| Crystal | Space group | Theory | Remark | Enthalpy of mixing ΔH_mix from the I4/mmm end members AuSn₄Sb₅ and NiSn₄Sb₅ [meV atom⁻¹] |
|---|---|---|---|---|
| NiAuSn8Sb10 | Cmmm | HSE03 | doubtful: it includes the strain energy of another functional's geometry | 2.509 |